Calculated properties

Task: estimate the PBEsol result for orthorhombic titanium manganese boride TiMn2B4 in Immm.
Answer: shear modulus G 217 GPa and Young modulus 512 GPa

Task: estimate the r²SCAN result for monoclinic nickel rhodium arsenide NiRhAs6 in C2/m.
Answer: shear modulus G 67 GPa and Young modulus 168 GPa

Q: What does r2SCAN+U give for LiNiSbO4 in P4122?
A: The shear modulus G is 64 GPa and the Young modulus is 161 GPa.

Q: What does r²SCAN give for hexagonal bismuth zirconium telluride BiZr4Te3 in P-6m2?
A: The shear modulus G is 62 GPa and the Young modulus is 152 GPa.

Q: What does r²SCAN give for monoclinic Nb2P4O15 in P21?
A: The shear modulus G is 35 GPa and the Young modulus is 80 GPa.

Q: What does r²SCAN give for Ti3InO in Pm-3m?
A: The shear modulus G is 83 GPa and the Young modulus is 207 GPa.

Task: estimate the r²SCAN result for TiMo2B2 in P4/mbm.
Answer: shear modulus G 203 GPa and Young modulus 491 GPa

Task: estimate the r2SCAN+rVV10 result for orthorhombic Y2Te3 (yttrium(III) telluride) in Fddd.
Answer: shear modulus G 23 GPa and Young modulus 57 GPa